Relaxed structures from a DFT study of a Si dangling bond (backed by two Si and one O) near the interface of Al2O3 on Si(001)

They can include metastable forms and reference structures, such as a clean host or a free molecule. Learned potentials proposed many of the starting structures, and made any amorphous part.

A reaction's end (Al54H6NO93Si104, net moment 1 μB), relaxed in r2SCAN:
258
Lattice="10.8885 0 0 0 10.8885 0 0.0498 0.3116 31.9149" pbc="T T T"
O 1.528 4.235 0.023
O 4.048 7.078 0.128
Si 8.307 2.58 0.524
Si 0.278 5.258 0.501
Si 5.111 5.893 0.52
Si 5.999 10.376 0.499
Si 10.602 0.422 0.613
Si 2.603 3.104 0.564
Si 7.727 8.709 0.616
H 2.304 0.436 0.738
Si 3.04 8.231 0.721
Si 1.545 1.361 1.748
Si 6.862 1.296 1.836
Si 9.584 4.122 1.836
Si 1.394 6.919 1.799
Si 6.817 6.922 1.829
Si 4.121 4.257 1.912
Si 9.478 9.65 1.854
Si 4.313 9.636 2.03
Si 5.52 2.794 3.142
Si 8.232 5.549 3.145
Si 0.042 8.282 3.15
Si 2.864 0.111 3.291
Si 8.209 0.089 3.33
Si 0.015 2.812 3.281
Si 2.723 5.583 3.261
Si 5.559 8.211 3.367
Si 6.875 4.174 4.522
Si 9.572 6.925 4.546
Si 9.59 1.449 4.648
Si 4.173 1.513 4.618
Si 1.396 4.189 4.608
Si 4.117 6.887 4.643
Si 1.418 9.623 4.556
Si 6.888 9.599 4.697
Si 5.51 5.514 5.935
Si 0.037 5.57 5.945
Si 0.08 0.085 5.959
Si 5.506 0.117 5.988
Si 2.777 2.845 5.967
Si 8.215 2.845 5.953
Si 8.259 8.246 6.004
Si 2.763 8.274 5.96
Si 1.422 1.462 7.324
Si 6.871 1.482 7.342
Si 4.146 4.194 7.319
Si 9.573 4.206 7.317
Si 1.41 6.92 7.328
Si 6.858 6.884 7.322
Si 4.121 9.637 7.326
Si 9.616 9.632 7.336
Si 2.767 0.1 8.696
Si 8.249 0.112 8.686
Si 0.044 2.829 8.675
Si 5.493 2.847 8.686
Si 2.792 5.559 8.675
Si 8.222 5.552 8.698
Si 0.07 8.287 8.7
Si 5.495 8.269 8.675
Si 4.133 1.474 10.024
Si 1.414 4.198 10.02
Si 9.578 6.947 10.04
Si 6.875 9.635 10.029
Si 9.583 1.476 10.08
Si 6.86 4.195 10.058
Si 4.146 6.91 10.061
Si 1.406 9.641 10.085
Si 5.532 0.146 11.359
Si 2.757 2.817 11.374
Si 8.188 2.827 11.434
Si 0.056 5.583 11.362
Si 5.547 5.581 11.433
Si 2.773 8.265 11.417
Si 8.222 8.29 11.428
Si 0.041 10.998 11.467
Si 4.169 4.149 12.685
Si 9.549 4.265 12.703
Si 4.191 9.661 12.671
Si 1.413 1.493 12.801
Si 6.838 1.455 12.832
Si 1.389 6.906 12.778
Si 6.912 6.941 12.848
Si 9.527 9.655 12.845
Si 2.831 5.493 14.004
Si 10.852 2.917 14.053
Si 5.537 8.399 14.101
Si 2.862 10.969 14.058
Si 5.455 2.837 14.161
Si 8.282 5.549 14.222
Si 10.884 8.253 14.161
Si 8.157 11.011 14.276
Si 4.154 6.951 15.257
Si 1.445 4.173 15.363
Si 1.437 9.657 15.365
Si 9.503 1.64 15.521
Si 6.832 4.177 15.528
Si 4.101 1.455 15.557
Si 9.6 6.926 15.683
Si 6.766 9.667 15.721
Si 0.462 0.587 16.419
Si 2.161 2.269 16.575
Si 5.693 5.885 16.642
Si 2.676 8.123 16.61
Si 0.52 5.792 16.755
Si 7.958 2.719 17.042
Si 7.975 8.086 17.03
Si 5.589 0.423 17.1
O 1.578 7.002 17.159
O 6.856 6.885 17.289
O 6.966 1.376 17.511
H 0.142 0.299 17.846
H 4.899 5.335 17.758
O 3.603 8.714 17.781
O 2.204 2.352 18.237
O 0.424 5.03 18.201
O 8.525 8.747 18.393
O 8.289 3.355 18.466
O 5.179 0.385 18.733
Al 1.066 3.632 19.248
Al 1.619 0.857 19.29
O 1.524 10.031 19.266
Al 7.024 0.897 19.412
Al 3.745 8.278 19.445
O 8.786 0.625 19.602
O 2.506 4.682 19.58
O 5.451 7.638 19.576
O 0.347 2.057 19.678
Al 1.172 6.057 19.748
O 5.417 4.72 19.819
O 7.93 5.63 19.853
Al 8.656 9.647 19.925
Al 6.266 6.174 20.018
O 2.263 7.482 19.996
Al 7.642 3.792 20.142
O 10.703 7.219 20.087
O 6.587 2.314 20.309
Al 0.873 8.794 20.347
O 6.913 10.171 20.298
Al 4.433 0.214 20.423
O 2.885 1.052 20.525
Al 9.837 1.612 20.632
Al 3.906 4.444 20.57
O 0.289 4.687 20.574
Al 9.132 6.647 20.699
O 4.292 9.404 20.701
O 10.189 9.654 20.789
Al 6.038 8.718 20.968
O 8.097 8.127 21.081
O 9.078 3.146 21.16
O 4.136 3.045 21.611
O 6.109 6.653 21.769
O 5.242 0.745 21.915
O 6.935 4.082 22.04
O 3.414 5.508 22.005
O 10.627 0.953 22.05
Al 2.816 1.924 22.068
Al 5.853 2.522 22.057
Al 10.452 4.453 22.147
O 1.394 9.236 22.099
O 9.096 5.706 22.227
O 1.535 3.138 22.392
Al 10.658 10.056 22.509
Al 4.656 6.493 22.741
O 6.24 9.159 22.732
O 7.368 1.697 22.908
Al 8.216 8.472 22.885
Al 6.683 10.954 22.91
Al 8.332 3.142 22.969
Al 2.183 4.666 22.993
O 0.733 5.632 23.044
Al 7.225 5.6 23.09
O 3.991 7.995 23.246
O 10.009 8.329 23.158
O 8.373 10.246 23.249
O 2.19 0.919 23.354
O 10.077 3.189 23.45
Al 2.437 8.801 23.404
Al 0.441 1.827 23.529
O 5.274 2.762 23.944
Al 10.915 7.021 23.929
O 5.492 5.595 23.972
O 7.669 7.171 23.952
O 7.945 4.372 24.298
Al 4.988 9.204 24.265
O 10.783 10.835 24.25
O 2.981 4.178 24.468
O 5.733 10.854 24.486
O 1.472 7.871 24.563
Al 4.755 4.236 24.708
O 3.208 9.781 24.725
Al 9.163 10.505 24.837
Al 2.16 0.465 25.117
Al 5.081 1.453 25.073
O 1.055 2.078 25.326
O 10.261 6.173 25.326
Al 8.865 5.095 25.573
Al 7.419 7.72 25.643
O 5.722 8.315 25.622
O 3.461 1.61 25.705
O 8.602 9.06 25.691
Al 2.355 3.15 25.901
O 8.536 0.623 26.163
Al 2.009 8.473 26.192
O 7.744 6.14 26.447
O 5.886 2.048 26.529
O 4.515 4.378 26.482
O 1.489 10.253 26.494
O 1.853 4.88 26.656
O 3.475 7.463 26.728
O 9.874 4.25 26.773
Al 0.269 5.771 26.884
Al 3.426 5.736 27.06
O 0.787 7.535 27.135
Al 7.347 1.393 27.164
Al 8.27 9.805 27.35
Al 5.195 8.153 27.389
O 7.252 8.347 27.64
Al 4.743 2.861 27.682
O 2.835 2.924 27.831
Al 0.505 10.937 27.819
O 9.982 9.795 27.936
Al 9.642 3.019 27.957
O 7.928 2.712 28.117
O 5.659 6.591 28.236
Al 7.614 6.66 28.167
O 7.087 10.921 28.231
O 10.554 1.552 28.325
Al 10.659 8.192 28.438
O 4.698 9.444 28.377
O 9.404 7 28.584
Al 1.862 4.282 28.737
O 0.44 5.301 28.655
O 4.521 1.374 28.77
O 3.306 5.359 28.841
O 5.607 3.818 28.955
O 1.889 11.141 29.029
Al 5.473 10.775 29.107
Al 2.838 1.754 29.303
O 7.929 5.306 29.303
Al 5.002 5.447 29.379
Al 7.316 3.687 29.51
Al 9.78 5.475 29.611
O 9.762 3.563 29.662
O 1.45 2.882 29.822
O 0.679 8.673 29.767
Al 10.763 2.128 30.125
Al 1.462 10.023 30.358
H 4.426 3.056 30.874
O 5.662 10.907 30.859
O 0.321 0.442 30.978
O 5.501 5.543 31.012
H 8.189 8.653 31.142
N 3.602 2.518 31.162
O 7.443 3.19 31.156
O 10.331 6.018 31.165
O 2.628 9.586 31.506
H 4.026 1.707 31.62
O 9.696 1.975 31.838

A reaction's end (Al54H6NO93Si104, net moment 1 μB), relaxed in r2SCAN:
258
Lattice="10.8885 0 0 0 10.8885 0 0.0498 0.3116 31.9149" pbc="T T T"
O 1.514 4.195 0.067
O 4.046 7.108 0.073
H 4.604 2.082 0.48
Si 8.377 2.578 0.544
Si 0.274 5.278 0.539
Si 5.081 5.921 0.544
Si 6.017 10.428 0.504
Si 7.741 8.76 0.633
Si 10.684 0.44 0.68
Si 3.058 8.27 0.703
Si 2.539 3.215 0.911
Si 1.399 6.971 1.8
Si 6.803 6.965 1.83
Si 6.892 1.34 1.854
Si 9.575 4.162 1.869
Si 9.495 9.699 1.883
Si 1.393 1.512 2.019
Si 4.322 9.677 2.01
Si 4.119 4.406 2.088
Si 5.523 2.837 3.181
Si 8.214 5.594 3.15
Si 0.035 8.307 3.164
Si 2.857 0.144 3.255
Si 10.872 2.862 3.345
Si 8.219 0.131 3.358
Si 2.682 5.709 3.362
Si 5.548 8.259 3.375
Si 4.157 1.537 4.622
Si 6.873 4.225 4.552
Si 9.56 6.957 4.563
Si 1.417 9.664 4.557
Si 9.559 1.499 4.708
Si 1.37 4.253 4.664
Si 4.113 6.979 4.707
Si 6.883 9.641 4.713
Si 0.075 0.125 5.964
Si 5.488 0.16 5.994
Si 2.774 2.877 5.97
Si 8.195 2.892 5.99
Si 5.497 5.563 5.95
Si 10.897 5.623 5.982
Si 2.748 8.347 5.998
Si 8.254 8.279 6.011
Si 1.416 1.5 7.332
Si 4.138 4.228 7.325
Si 9.56 4.247 7.349
Si 6.853 6.922 7.336
Si 1.398 6.967 7.346
Si 9.612 9.666 7.34
Si 6.85 1.52 7.358
Si 4.114 9.693 7.354
Si 2.759 0.149 8.71
Si 8.242 0.147 8.682
Si 0.035 2.859 8.681
Si 5.477 2.881 8.695
Si 2.782 5.593 8.674
Si 8.209 5.592 8.714
Si 0.057 8.324 8.71
Si 5.485 8.303 8.679
Si 4.123 1.513 10.04
Si 1.407 4.229 10.024
Si 6.871 9.666 10.03
Si 9.575 1.504 10.084
Si 6.849 4.226 10.065
Si 4.139 6.939 10.062
Si 9.569 6.982 10.052
Si 1.398 9.677 10.091
Si 5.526 0.175 11.356
Si 2.746 2.849 11.382
Si 8.18 2.853 11.433
Si 0.048 5.612 11.362
Si 5.537 5.609 11.435
Si 2.764 8.291 11.413
Si 8.212 8.32 11.432
Si 0.031 0.139 11.47
Si 4.163 4.176 12.689
Si 9.543 4.289 12.703
Si 4.187 9.684 12.665
Si 1.406 1.518 12.805
Si 6.835 1.478 12.832
Si 1.383 6.931 12.777
Si 6.905 6.963 12.848
Si 9.522 9.679 12.848
Si 2.824 5.518 14.002
Si 10.844 2.94 14.053
Si 5.529 8.417 14.096
Si 2.857 10.986 14.053
Si 5.451 2.857 14.158
Si 8.275 5.569 14.223
Si 10.877 8.271 14.163
Si 8.153 0.144 14.275
Si 4.149 6.97 15.258
Si 1.444 4.191 15.36
Si 1.437 9.669 15.365
Si 9.501 1.657 15.521
Si 6.826 4.192 15.53
Si 4.103 1.466 15.552
Si 9.597 6.938 15.687
Si 6.768 9.674 15.714
Si 0.467 0.605 16.41
Si 2.164 2.283 16.561
Si 5.684 5.898 16.641
Si 2.671 8.134 16.615
Si 0.521 5.802 16.756
Si 7.953 2.728 17.035
Si 7.967 8.091 17.031
Si 5.592 0.422 17.085
O 1.576 7.012 17.178
O 6.845 6.894 17.309
O 6.964 1.38 17.509
H 0.163 0.323 17.845
H 4.883 5.356 17.757
O 3.596 8.723 17.792
O 2.204 2.355 18.229
O 0.433 5.033 18.207
O 8.507 8.746 18.406
O 8.277 3.345 18.472
O 5.199 0.366 18.731
Al 1.086 3.623 19.234
Al 1.619 0.85 19.267
O 1.514 10.025 19.283
Al 7.025 0.889 19.395
Al 3.737 8.275 19.449
O 8.787 0.612 19.596
O 2.53 4.673 19.567
O 5.439 7.626 19.593
O 0.355 2.054 19.681
Al 1.179 6.048 19.731
O 5.46 4.689 19.822
O 7.938 5.622 19.851
Al 8.652 9.643 19.93
Al 6.277 6.169 20.004
O 2.262 7.473 20.005
Al 7.617 3.785 20.131
O 10.704 7.204 20.085
O 6.585 2.288 20.319
Al 0.868 8.777 20.348
O 6.912 10.177 20.336
Al 4.447 0.203 20.411
O 2.903 1.05 20.496
Al 9.835 1.611 20.615
Al 3.931 4.425 20.552
O 0.323 4.674 20.581
Al 9.13 6.645 20.689
O 4.29 9.398 20.709
O 10.18 9.626 20.802
Al 6.032 8.712 20.972
O 8.087 8.115 21.086
O 9.074 3.145 21.151
O 4.149 3.039 21.621
O 6.122 6.619 21.77
O 5.22 0.732 21.934
O 10.611 0.933 22.038
O 3.423 5.496 21.983
Al 2.84 1.894 22.05
Al 5.86 2.497 22.059
O 6.936 4.056 22.054
Al 10.436 4.446 22.128
O 1.389 9.207 22.109
O 9.093 5.704 22.224
O 1.547 3.096 22.381
Al 10.658 10.036 22.509
Al 4.666 6.467 22.733
O 6.225 9.133 22.744
O 7.375 1.667 22.907
Al 2.187 4.642 22.948
Al 8.218 8.446 22.885
Al 6.674 10.929 22.904
Al 8.334 3.119 22.961
O 0.731 5.599 23.054
Al 7.235 5.579 23.083
O 10.006 8.306 23.177
O 2.196 0.875 23.321
O 3.995 7.959 23.264
O 8.356 10.216 23.262
O 10.079 3.18 23.431
Al 2.439 8.762 23.403
Al 0.443 1.825 23.48
Al 10.915 6.989 23.935
O 5.303 2.729 23.969
O 5.499 5.578 23.977
O 7.667 7.149 23.956
O 10.77 10.81 24.241
O 7.961 4.352 24.304
Al 4.995 9.17 24.278
O 3.01 4.136 24.409
O 5.74 10.823 24.504
O 1.477 7.832 24.569
Al 4.769 4.21 24.694
O 3.205 9.74 24.741
Al 9.154 10.477 24.838
Al 2.141 0.442 25.071
Al 5.079 1.419 25.085
O 1.043 2.065 25.268
O 10.256 6.169 25.353
Al 8.879 5.068 25.585
Al 7.415 7.678 25.64
O 3.448 1.571 25.697
O 5.729 8.292 25.656
O 8.57 9.044 25.712
Al 2.312 3.172 25.815
O 8.578 0.6 26.201
Al 2.024 8.453 26.18
O 1.434 10.231 26.425
O 4.513 4.352 26.48
O 1.859 4.931 26.516
O 7.732 6.102 26.453
O 5.883 2.014 26.565
O 9.884 4.229 26.803
O 3.491 7.445 26.764
Al 0.296 5.759 26.896
Al 3.395 5.709 27.038
Al 7.369 1.375 27.175
O 0.82 7.534 27.179
Al 5.206 8.121 27.426
Al 8.237 9.758 27.369
O 2.712 2.902 27.692
Al 4.734 2.877 27.657
O 7.263 8.298 27.7
Al 0.401 10.854 27.728
Al 9.698 2.982 27.983
O 9.942 9.721 27.976
O 7.983 2.659 28.167
Al 7.638 6.598 28.178
O 7.058 10.903 28.229
O 10.66 1.534 28.326
O 5.681 6.556 28.288
O 4.695 9.436 28.389
O 9.461 6.881 28.531
Al 10.664 8.131 28.488
O 0.538 5.222 28.661
O 4.41 1.368 28.768
Al 2.67 1.52 28.844
O 3.333 5.266 28.823
Al 1.921 4.189 28.853
O 1.794 10.914 28.912
O 5.601 3.764 28.974
Al 5.459 10.768 29.128
O 7.972 5.232 29.311
Al 5.01 5.411 29.41
Al 7.308 3.637 29.525
Al 9.842 5.407 29.614
O 9.935 3.516 29.673
O 1.715 2.681 29.904
O 0.575 8.569 29.903
Al 10.883 2.082 30.19
Al 1.41 9.937 30.377
O 5.664 10.985 30.856
O 0.426 0.44 31.032
H 4.335 3.113 30.985
O 7.527 3.143 31.146
O 5.425 5.451 31.068
O 10.367 5.985 31.154
H 8.201 8.709 31.154
H 3.618 1.673 31.38
O 2.66 9.646 31.482
N 3.884 2.588 31.74
O 9.797 1.989 31.852

A reaction's end (Al54H6NO93Si104, net moment 1 μB), relaxed in r2SCAN:
258
Lattice="10.8885 0 0 0 10.8885 0 0.0498 0.3116 31.9149" pbc="T T T"
O 1.48 4.158 0.068
O 4.005 7.078 0.118
Si 8.312 2.582 0.518
Si 0.262 5.231 0.521
Si 5.07 5.891 0.521
Si 6.041 10.24 0.46
Si 10.636 0.437 0.639
Si 2.545 3.02 0.627
Si 7.772 8.614 0.606
Si 3.021 8.242 0.736
H 5.569 1.69 0.792
Si 6.749 1.346 1.749
Si 1.373 6.919 1.802
Si 9.468 9.659 1.843
Si 9.554 4.129 1.861
Si 4.094 4.23 1.911
Si 6.784 6.899 1.851
Si 1.379 1.482 1.961
Si 4.328 9.633 2.019
Si 2.839 0.123 3.228
Si 5.514 2.839 3.217
Si 8.203 5.542 3.171
Si 0.019 8.287 3.156
Si 8.162 0.082 3.312
Si 10.871 2.82 3.316
Si 2.7 5.576 3.26
Si 5.542 8.212 3.383
Si 1.41 9.636 4.538
Si 4.134 1.516 4.609
Si 1.365 4.21 4.63
Si 6.86 4.202 4.585
Si 4.089 6.887 4.646
Si 9.545 6.936 4.554
Si 9.528 1.453 4.654
Si 6.863 9.609 4.707
Si 0.055 0.093 5.945
Si 5.471 0.129 5.988
Si 2.746 2.849 5.971
Si 8.188 2.847 5.986
Si 5.481 5.539 5.965
Si 0.01 5.586 5.961
Si 2.739 8.284 5.957
Si 8.237 8.258 6.013
Si 1.39 1.469 7.326
Si 4.119 4.197 7.327
Si 9.554 4.214 7.334
Si 1.387 6.933 7.334
Si 6.835 6.904 7.342
Si 4.097 9.642 7.329
Si 9.6 9.641 7.337
Si 6.836 1.486 7.355
Si 2.74 0.107 8.696
Si 8.227 0.117 8.688
Si 0.024 2.836 8.687
Si 5.467 2.854 8.698
Si 2.767 5.566 8.68
Si 8.199 5.56 8.708
Si 0.049 8.297 8.707
Si 5.472 8.284 8.689
Si 4.107 1.479 10.03
Si 1.394 4.205 10.03
Si 9.557 6.955 10.047
Si 6.856 9.644 10.04
Si 9.559 1.482 10.086
Si 6.838 4.203 10.066
Si 4.124 6.916 10.066
Si 1.385 9.649 10.091
Si 5.511 0.155 11.365
Si 2.736 2.822 11.382
Si 8.167 2.833 11.441
Si 0.036 5.591 11.369
Si 5.527 5.588 11.44
Si 2.753 8.271 11.422
Si 8.203 8.296 11.435
Si 0.02 0.116 11.473
Si 4.151 4.153 12.691
Si 9.53 4.27 12.709
Si 4.173 9.665 12.675
Si 1.394 1.498 12.807
Si 6.819 1.462 12.839
Si 1.371 6.912 12.783
Si 6.894 6.945 12.854
Si 9.51 9.66 12.851
Si 2.814 5.498 14.008
Si 10.835 2.922 14.058
Si 5.52 8.404 14.105
Si 2.844 10.973 14.063
Si 5.439 2.843 14.168
Si 8.264 5.553 14.229
Si 10.868 8.258 14.169
Si 8.14 11.016 14.28
Si 4.139 6.955 15.26
Si 1.431 4.176 15.367
Si 1.422 9.661 15.373
Si 9.488 1.643 15.524
Si 6.815 4.181 15.536
Si 4.088 1.457 15.561
Si 9.586 6.927 15.688
Si 6.753 9.669 15.725
Si 0.447 0.591 16.425
Si 2.149 2.271 16.576
Si 5.677 5.89 16.648
Si 2.664 8.126 16.615
Si 0.509 5.794 16.76
Si 7.946 2.722 17.044
Si 7.963 8.087 17.033
Si 5.579 0.425 17.103
O 1.565 7.005 17.166
O 6.843 6.888 17.295
O 6.957 1.377 17.513
H 4.88 5.345 17.764
O 3.597 8.713 17.783
H 0.129 0.306 17.852
O 2.199 2.353 18.238
O 0.421 5.029 18.205
O 8.518 8.748 18.394
O 8.282 3.355 18.468
O 5.174 0.384 18.737
Al 1.617 0.857 19.291
Al 1.065 3.631 19.25
O 1.522 10.031 19.265
Al 7.021 0.897 19.413
Al 3.743 8.277 19.447
O 8.784 0.625 19.602
O 2.507 4.681 19.581
O 5.448 7.636 19.579
O 0.345 2.056 19.683
Al 1.172 6.056 19.748
O 5.422 4.718 19.822
O 7.931 5.629 19.854
Al 8.654 9.646 19.926
Al 6.267 6.174 20.018
O 2.262 7.48 19.998
Al 7.638 3.792 20.145
O 10.703 7.218 20.086
O 6.584 2.311 20.312
Al 0.872 8.792 20.346
O 6.911 10.17 20.301
Al 4.432 0.213 20.426
O 2.885 1.052 20.525
Al 9.834 1.612 20.634
Al 3.908 4.442 20.571
O 0.291 4.686 20.577
Al 9.133 6.646 20.699
O 4.29 9.403 20.703
O 10.189 9.653 20.788
Al 6.036 8.718 20.969
O 8.097 8.126 21.081
O 9.076 3.146 21.161
O 4.137 3.044 21.614
O 6.113 6.65 21.77
O 5.24 0.743 21.919
O 6.935 4.079 22.044
O 3.416 5.505 22.007
O 10.623 0.951 22.052
Al 2.817 1.923 22.068
Al 5.854 2.519 22.06
Al 10.453 4.452 22.149
O 1.395 9.233 22.097
O 9.097 5.706 22.228
O 1.537 3.137 22.394
Al 10.661 10.054 22.508
Al 4.66 6.49 22.741
O 6.242 9.157 22.732
O 7.37 1.694 22.908
Al 8.218 8.47 22.884
Al 6.685 10.951 22.911
Al 8.333 3.141 22.97
Al 2.186 4.664 22.996
O 0.735 5.63 23.047
Al 7.229 5.599 23.091
O 3.993 7.991 23.245
O 10.011 8.328 23.156
O 2.187 0.915 23.349
O 8.374 10.243 23.253
O 10.079 3.188 23.45
Al 2.439 8.796 23.401
Al 0.443 1.827 23.528
O 5.279 2.757 23.948
Al 10.917 7.02 23.928
O 5.496 5.593 23.973
O 7.674 7.169 23.953
O 10.79 10.829 24.249
O 7.95 4.371 24.301
Al 4.991 9.2 24.263
O 2.984 4.176 24.472
O 5.738 10.848 24.488
O 1.474 7.869 24.562
Al 4.761 4.232 24.709
O 3.21 9.776 24.722
Al 9.171 10.5 24.837
Al 2.156 0.458 25.11
Al 5.081 1.446 25.074
O 1.055 2.074 25.325
O 10.267 6.175 25.329
Al 8.874 5.092 25.575
Al 7.427 7.718 25.644
O 5.728 8.308 25.617
O 3.46 1.598 25.694
O 8.613 9.056 25.697
Al 2.362 3.138 25.899
O 8.551 0.622 26.162
Al 2.014 8.472 26.19
O 5.882 2.034 26.537
O 4.527 4.374 26.481
O 7.756 6.142 26.45
O 1.488 10.25 26.49
O 1.86 4.873 26.667
O 3.479 7.457 26.719
O 9.888 4.248 26.772
Al 0.277 5.776 26.885
Al 3.443 5.732 27.058
O 0.794 7.54 27.143
Al 7.356 1.39 27.155
Al 5.197 8.147 27.38
Al 8.28 9.798 27.355
O 7.253 8.347 27.64
Al 4.749 2.857 27.692
O 2.848 2.91 27.818
Al 0.506 10.935 27.816
Al 9.654 3.014 27.953
O 9.99 9.789 27.952
O 7.937 2.714 28.101
O 5.66 6.589 28.236
Al 7.62 6.664 28.17
O 7.094 10.919 28.223
O 10.559 1.546 28.335
O 4.687 9.451 28.343
Al 10.675 8.189 28.459
O 9.407 7.011 28.603
Al 1.868 4.288 28.707
O 0.447 5.317 28.654
O 4.527 1.377 28.799
O 3.314 5.355 28.835
O 5.614 3.817 28.955
O 1.888 11.128 29.022
Al 5.477 10.764 29.087
Al 2.828 1.741 29.301
O 7.936 5.306 29.295
Al 5.006 5.441 29.384
Al 7.323 3.687 29.492
Al 9.786 5.474 29.611
O 9.777 3.567 29.652
O 1.46 2.899 29.792
O 0.695 8.669 29.794
Al 10.779 2.146 30.133
Al 1.469 10.032 30.371
O 5.696 10.811 30.836
O 0.382 0.481 31.01
O 5.499 5.561 31.016
H 4.392 2.738 31.055
O 7.486 3.191 31.128
H 8.258 8.528 31.149
N 3.477 2.318 31.248
O 10.334 5.996 31.173
O 2.605 9.669 31.579
H 3.749 1.451 31.721
O 9.728 1.99 31.856
